Calculated properties

FeRuLaP2(100) in I-4m2 (d_slab = 9.8 Å) was studied in r2SCAN, where its nearest-neighbor distance averaged over all atoms equals 2.363 angstrom, its film thickness measured between the outermost atomic centers equals 8.494 angstrom and its min. internuclear distance equals 2.141 angstrom.
Within HSE06, the (11-20) surface of Cd3STe2 in P3m1 (11.1 Å film) is found to have a nearest-neighbor distance averaged over all atoms of 2.655 angstrom, a film thickness measured between the outermost atomic centers of 9.754 angstrom and a min. internuclear distance of 2.468 angstrom.
Within PBEsol, a (001) film of Zn4Au2Zr3 (thickness ≈ 14 Å, indexed as {10-11} in the underlying hexagonal cell, Mg substituted for the outermost Zn) is found to have a nearest-neighbor distance averaged over all atoms of 2.672 angstrom, a thickness between the outermost atoms of 13.26 angstrom and a separation between a replacement atom and the closest atom in the rest of the thin film of 2.719 angstrom.
Within r2SCAN, the (100) surface of ScAlGe in P4/nmm (7.7 Å film) is found to have a nearest-neighbor distance averaged over all atoms of 2.621 angstrom, a film thickness measured between the outermost atomic centers of 6.299 angstrom and a min. internuclear distance of 2.546 angstrom.
D019 AlNi3(10-10) (d_slab = 8.7 Å) was studied in PBEsol, where its nearest-neighbor distance averaged over all atoms equals 2.423 angstrom, its film thickness measured between the outermost atomic centers equals 7.106 angstrom and its min. internuclear distance equals 2.379 angstrom.
Within r2SCAN, Pt5Rh5Nb2(100) in C2/m (d_slab = 15.6 Å) is found to have a nearest-neighbor distance averaged over all atoms of 2.683 angstrom, a film thickness measured between the outermost atomic centers of 15.37 angstrom and a min. internuclear distance of 2.603 angstrom.
In2Ag3Ca2(001) in C2/m (d_slab = 19.6 Å) was studied in r2SCAN, where its nearest-neighbor distance averaged over all atoms equals 2.925 angstrom, its film thickness measured between the outermost atomic centers equals 18.66 angstrom and its min. internuclear distance equals 2.761 angstrom.
CuSrAsF(100) in P4/nmm (d_slab = 10.2 Å) was studied in r2SCAN, where its nearest-neighbor distance averaged over all atoms equals 2.377 angstrom, its film thickness measured between the outermost atomic centers equals 8.488 angstrom and its min. internuclear distance equals 2.257 angstrom.
Within PBEsol, PdMn2Sc3Ge3(010) in Amm2 (d_slab = 5.6 Å) (remark: not the ground state) is found to have a nearest-neighbor distance averaged over all atoms of 2.573 angstrom, a film thickness measured between the outermost atomic centers of 4.535 angstrom and a min. internuclear distance of 2.475 angstrom.
The (001) surface of ScAu8Ga2 in P-1 (14.8 Å film) was studied in PBEsol, where its nearest-neighbor distance averaged over all atoms equals 2.669 angstrom, its film thickness measured between the outermost atomic centers equals 13.49 angstrom and its min. internuclear distance equals 2.585 angstrom.
Rh2MgCa2(100) in P4/mbm (d_slab = 13.9 Å) was studied in r2SCAN, where its nearest-neighbor distance averaged over all atoms equals 2.720 angstrom, its film thickness measured between the outermost atomic centers equals 13.08 angstrom and its min. internuclear distance equals 2.518 angstrom.
A (100) film of SnIrCa (approximately 11 Å thick, indexed in the ordered unit cell, with Sr on the outermost Ca sites) was studied in PBEsol, where its nearest-neighbor distance averaged over all atoms equals 2.729 angstrom, its thickness between the outermost atoms equals 9.696 angstrom and its separation between a replacement atom and the closest atom in the rest of the thin film equals 3.049 angstrom.
LuKO2(11-20) in R-3m (d_slab = 6.7 Å) was studied in HSE06, where its nearest-neighbor distance averaged over all atoms equals 2.265 angstrom, its film thickness measured between the outermost atomic centers equals 5.619 angstrom and its min. internuclear distance equals 2.065 angstrom.
The (10-10) surface of HfNi3Ge2 in P63/mmc (7.0 Å film) was studied in r2SCAN, where its nearest-neighbor distance averaged over all atoms equals 2.423 angstrom, its film thickness measured between the outermost atomic centers equals 5.728 angstrom and its min. internuclear distance equals 2.313 angstrom.
Within HSE06, ZnCdMg2Se4(010) in Cm (d_slab = 6.3 Å) is found to have a nearest-neighbor distance averaged over all atoms of 2.489 angstrom, a film thickness measured between the outermost atomic centers of 4.667 angstrom and a min. internuclear distance of 2.379 angstrom.
The (110) surface of LiBi3O4At2 in Amm2 (7.9 Å film) was studied in HSE06, where its nearest-neighbor distance averaged over all atoms equals 2.320 angstrom, its film thickness measured between the outermost atomic centers equals 5.807 angstrom and its min. internuclear distance equals 1.956 angstrom.